Simulation summary

[LAK on r²SCAN geometries] amorphous InGaZnO4 (cooled at 270 K/ps), In atom (bonded to 5 O; to 4 O without the defect; 2.50 Å from the defect) at an O vacancy holding two H (charge +2; as one H on metal and a hydroxyl; the missing O was bonded to 2 In and 2 Ga; nearest metals Ga at 1.8 Å, In at 2.0 Å, Ga at 2.4 Å, In at 2.6 Å and In at 3.7 Å) (remark: such values missed their lab check, which had only other elements; a learned potential made the glass): ¹¹⁵In quadrupolar coupling constant C_Q = -290 MHz